First-principles data

r2SCAN run on Cu3Ag2Ga8 in P2/m finished: Cu 3d orbital occupancy per atom = 9.7, occupied Cu 3d band center relative to the Fermi level = -3.76 eV, Ag 4d orbital occupancy per atom = 9.7, occupied Ag 4d band center relative to the Fermi level = -5.56 eV, Ga 4s orbital occupancy per atom = 1.2, occupied Ga 4s band center relative to the Fermi level = -6.38 eV
r2SCAN+rVV10 run on Ag5Si2Te7 in C2, no. 5 finished: Ag 4d orbital occupancy per atom = 9.9, occupied Ag 4d band center relative to the Fermi level = -4.01 eV, Si 3p orbital occupancy per atom = 2.5, Te 5s orbital occupancy per atom = 1.8, occupied Te 5s band center relative to the Fermi level = -11.29 eV, Te 5p orbital occupancy per atom = 4.5
r2SCAN run on beta-LiSn in I41/amd finished: Sn 5s orbital occupancy per atom = 1.5, occupied Sn 5s band center relative to the Fermi level = -7.22 eV, Sn 5p orbital occupancy per atom = 3.0, occupied Sn 5p band center relative to the Fermi level = -2.76 eV
r2SCAN run on ThCr2Si2-type CeNi2As2 finished: Ce 5d orbital occupancy per atom = 2.4, Ce 4f orbital occupancy per atom = 1.2, occupied Ce 4f band center relative to the Fermi level = -0.52 eV, Ni 3d orbital occupancy per atom = 8.9, occupied Ni 3d band center relative to the Fermi level = -2.09 eV, As 4s orbital occupancy per atom = 1.5
r2SCAN run on V2RuPt in C2/m, no. 12 finished: V 3d orbital occupancy per atom = 3.9, occupied V 3d band center relative to the Fermi level = -2.04 eV, Ru 4d orbital occupancy per atom = 7.3, occupied Ru 4d band center relative to the Fermi level = -2.84 eV, Pt 5d orbital occupancy per atom = 8.8, occupied Pt 5d band center relative to the Fermi level = -4.47 eV
r2SCAN run on Cd2P3I in C2/c, no. 15 finished: Cd 4d orbital occupancy per atom = 10, occupied Cd 4d band centre relative to the VBM = -8.57 eV, P 3p orbital occupancy per atom = 3.8, I 5p orbital occupancy per atom = 5.6, occupied I 5p band centre relative to the VBM = -2.59 eV
r2SCAN run on Ba3As2O6 in P-1, no. 2 finished: Ba 5p orbital occupancy per atom = 5.9, occupied Ba 5p band centre relative to the VBM = -11.51 eV, As 4s orbital occupancy per atom = 1.2, occupied As 4s band centre relative to the VBM = -6.96 eV, As 4p orbital occupancy per atom = 1.8, occupied As 4p band centre relative to the VBM = -3.65 eV
r2SCAN run on ZrZnGe in I4/mmm finished: Zr 4d orbital occupancy per atom = 3.4, occupied Zr 4d band center relative to the Fermi level = -2.69 eV, Zn 3d orbital occupancy per atom = 9.9, occupied Zn 3d band center relative to the Fermi level = -8.13 eV, Ge 4s orbital occupancy per atom = 1.4, occupied Ge 4s band center relative to the Fermi level = -9.52 eV
r2SCAN run on Au5Zn4Bi in P4/mmm finished: Bi 6p orbital occupancy per atom = 3.3, occupied Bi 6p band center relative to the Fermi level = -3.59 eV
r2SCAN+rVV10 run on C7H7FN2S in P2_1/c, no. 14 finished: S 3p orbital occupancy per atom = 4.5, occupied S 3p band centre relative to the VBM = -1.14 eV, F 2p orbital occupancy per atom = 5.3, occupied F 2p band centre relative to the VBM = -6.16 eV
r2SCAN run on Sc3Au2Sn3 in P-62m, no. 189 finished: Sc 3d orbital occupancy per atom = 1.9, occupied Sc 3d band center relative to the Fermi level = -2.27 eV, Au 5d orbital occupancy per atom = 9.6, occupied Au 5d band center relative to the Fermi level = -5.46 eV, Sn 5s orbital occupancy per atom = 1.5, occupied Sn 5s band center relative to the Fermi level = -7.68 eV
r2SCAN+U run on BaNiFeF7 in Cc, no. 9 finished: Ba 5p orbital occupancy per atom = 6.0, occupied Ba 5p band centre relative to the VBM = -9.73 eV, Ni 3d orbital occupancy per atom = 8.1, occupied Ni 3d band centre relative to the VBM = -1.56 eV, Fe 3d orbital occupancy per atom = 5.5, occupied Fe 3d band centre relative to the VBM = -6.20 eV
r2SCAN+rVV10 run on InTaI6 in C2/m, no. 12 finished: In 5s orbital occupancy per atom = 1.7, occupied In 5s band center relative to the Fermi level = -4.03 eV, In 5p orbital occupancy per atom = 1.2, Ta 5d orbital occupancy per atom = 3.7, I 5p orbital occupancy per atom = 5.2, occupied I 5p band center relative to the Fermi level = -3.15 eV
r2SCAN+U run on Y2NiRhO6 in C2/m, no. 12 finished: O 2p orbital occupancy per atom = 5.0, occupied O 2p band centre relative to the VBM = -3.42 eV
r2SCAN run on EuNiAl4Si2 in P4/mmm finished: Al 3p orbital occupancy per atom = 2.1, occupied Al 3p band center relative to the Fermi level = -4.38 eV, Si 3p orbital occupancy per atom = 2.9, occupied Si 3p band center relative to the Fermi level = -4.08 eV
r2SCAN run on Sn3W(PO4)6 in R3, no. 146 finished: Sn 5s orbital occupancy per atom = 0.6, occupied Sn 5s band centre relative to the VBM = -8.41 eV, Sn 5p orbital occupancy per atom = 0.9, occupied Sn 5p band centre relative to the VBM = -5.67 eV, W 5d orbital occupancy per atom = 3.1, occupied W 5d band centre relative to the VBM = -5.36 eV
r2SCAN+rVV10 run on RbPdPaS3 in Cmcm, no. 63 finished: Rb 4p orbital occupancy per atom = 6.0, occupied Rb 4p band centre relative to the VBM = -11.18 eV, Pd 4d orbital occupancy per atom = 9.1, occupied Pd 4d band centre relative to the VBM = -2.49 eV, Pa 6d orbital occupancy per atom = 2.8, Pa 5f orbital occupancy per atom = 1.7
r2SCAN run on Cu3Ag in C2/m, no. 12 finished: Cu 3d orbital occupancy per atom = 9.8, occupied Cu 3d band center relative to the Fermi level = -2.79 eV, Ag 4d orbital occupancy per atom = 9.8, occupied Ag 4d band center relative to the Fermi level = -5.31 eV
r2SCAN run on La2TiPt3Ga4 in P-4m2 finished: La 5d orbital occupancy per atom = 2.1, occupied La 5d band center relative to the Fermi level = -2.53 eV, La 4f orbital occupancy per atom = 0.2, occupied La 4f band center relative to the Fermi level = -1.75 eV, Ti 3d orbital occupancy per atom = 2.8, occupied Ti 3d band center relative to the Fermi level = -1.25 eV
r2SCAN+rVV10 run on TlHoS2 in R-3m, no. 166 finished: Tl 6s orbital occupancy per atom = 1.9, occupied Tl 6s band centre relative to the VBM = -4.63 eV, Tl 6p orbital occupancy per atom = 0.9, Ho 5d orbital occupancy per atom = 1.8, S 3p orbital occupancy per atom = 4.7, occupied S 3p band centre relative to the VBM = -2.65 eV
r2SCAN run on MnCo5Al4 in P4/mmm finished: Mn 3d orbital occupancy per atom = 5.7, occupied Mn 3d band center relative to the Fermi level = -2.11 eV, Co 3d orbital occupancy per atom = 8.0, occupied Co 3d band center relative to the Fermi level = -1.87 eV, Al 3p orbital occupancy per atom = 2.4, occupied Al 3p band center relative to the Fermi level = -4.25 eV
r2SCAN run on Pu2(CN2)3 in C2/m, no. 12 finished: Pu 6d orbital occupancy per atom = 1.3, occupied Pu 6d band centre relative to the VBM = -5.89 eV, Pu 5f orbital occupancy per atom = 5.2, occupied Pu 5f band centre relative to the VBM = -1.02 eV, C 2p orbital occupancy per atom = 1.9, occupied C 2p band centre relative to the VBM = -6.66 eV
r2SCAN+rVV10 run on C12H12CoN4O4 in C2/c, no. 15 finished: N 2p orbital occupancy per atom = 3.8, occupied N 2p band centre relative to the VBM = -5.65 eV, H 1s orbital occupancy per atom = 0.6, occupied H 1s band centre relative to the VBM = -7.11 eV
r2SCAN+rVV10 run on Y2CuInTe4 in Cmcm, no. 63 finished: Te 5s orbital occupancy per atom = 1.7, occupied Te 5s band centre relative to the VBM = -11.38 eV, Te 5p orbital occupancy per atom = 4.6, occupied Te 5p band centre relative to the VBM = -2.94 eV